{"compound": "α-cristobalite SiO2(101) with 4.9 single silanols per nm²", "system": "etch step (*O)3SiF + NH3(g) → (*O)2SiF(NH2) + *OH (NH3 breaking the Si-O back bond), 1.63 nm² cell", "method": "transition-state theory on HSE06-D3(BJ)//r2SCAN+rVV10 with a CCSD(T) cluster correction", "remark": "r2SCAN+rVV10 missed its lab check on barriers; a higher saddle may lie on the way", "log₁₀[r(1 Torr, 250 °C)/s⁻¹] for reaction from the gas phase (r per free site)": -10.2, "log₁₀[r(1 Torr, 600 °C)/s⁻¹] for reaction from the gas phase (r per free site)": -5.2, "log10(k/s⁻¹) for barrier crossing from the adsorbed state at 25 °C": -21.1, "log10(k/s⁻¹) for barrier crossing from the adsorbed state at 250 °C": -7.0, "log10(k/s⁻¹) for barrier crossing from the adsorbed state at 600 °C": 0.5}
{"compound": "amorphous phase of InGaZnO4 (270 K/ps quench)", "system": "Ga atom (bonded to 4 O; 3.97 Å from the defect) (the lower in shift of 2 such) at interstitial H (charge -1; as H on metal; nearest metals Zn at 1.6 Å, In at 1.8 Å, Ga at 2.5 Å, Zn at 3.0 Å and In at 3.2 Å)", "method": "r2SCAN", "remark": "not checked against measurements; a learned potential made the glass; usually not the lowest form at this charge; without the cell's charged background, about 0.2 eV higher per unit of positive charge; with the core hole its sign may differ", "initial-state chemical shift of the Ga 1s binding energy from its mean in the defect-free film [eV]": -0.28, "initial-state Ga 1s core-level binding energy shift relative to the same atom in the defect-free structure [eV]": -0.08}
{"compound": "single Ni adatom at a square-microfacet (A-type) step on the Ru(0001) surface", "method": "PBEsol", "remark": "the same calculation in r2SCAN+rVV10 missed its lab check on metal adatoms", "adsorption energy at the step foot, relative to the free atom (negative = bound) [eV]": -5.661}
{"compound": "amorphous HfO2 with a surface OH concentration of 6.7 per nm²", "system": "reaction O-H* + MoO2Cl2 → O-MoO2Cl* + HCl (first ligand exchange), 1.19 nm² cell", "method": "HSE06-D3(BJ)//r2SCAN+rVV10", "remark": "not checked against measurements; one patch of a glass that a learned potential made", "binding energy before reaction (negative if bound) [eV]": -1.88, "reaction energy from separated reactants to separated products, best site found [eV]": -1.31}